Computed values

D019 GaTi<sub>3</sub>, neutral V<sub>Ti</sub>, 24-atom cell
functional: DFT-r2SCAN
mean outward shift of the defect site's first shell of neighbours: -0.037 Å
largest shift of a host atom: 0.172 Å

Sn<sub>2</sub>TiHfS<sub>8</sub> [P3m1, #156], neutral S<sub>Sn</sub> (site 2 of 2), 36-atom cell
functional: PBE+D3(BJ)
mean outward shift of the defect site's first shell of neighbours: -0.114 Å
largest shift of a host atom: 0.117 Å

palladium, neutral V<sub>Pd</sub>, 27-atom cell
functional: DFT-PBE
mean outward shift of the defect site's first shell of neighbours: -0.043 Å
largest shift of a host atom: 0.043 Å

theta-alumina, neutral V<sub>Al</sub> (6-fold site), 30-atom cell
functional: DFT-PBE
mean outward shift of the defect site's first shell of neighbours: 0.216 Å
largest shift of a host atom: 0.367 Å

PbSi<sub>4</sub>C<sub>5</sub> [I-4, #82], neutral V<sub>C</sub> (4-fold site), 30-atom cell
functional: DFT-PBEsol
mean outward shift of the defect site's first shell of neighbours: 0.016 Å
largest shift of a host atom: 0.050 Å

HfZr2TiO8 [Pm], neutral O vacancy (site 4 of 8), 24-atom cell
functional: DFT-PBE
mean outward shift of the defect site's first shell of neighbours: 0.031 Å
largest shift of a host atom: 0.136 Å

GeSi<sub>2</sub>C<sub>3</sub> [Cm, #8], neutral V<sub>Si</sub> (site 3 of 4), 36-atom cell
functional: DFT-PBEsol
mean outward shift of the defect site's first shell of neighbours: 0.071 Å
largest shift of a host atom: 0.230 Å

Co<sub>2</sub>SrP<sub>2</sub> [I4/mmm, #139], neutral P<sub>Co</sub>, 25-atom cell
functional: DFT-PBEsol
mean outward shift of the defect site's first shell of neighbours: 0.084 Å
largest shift of a host atom: 0.395 Å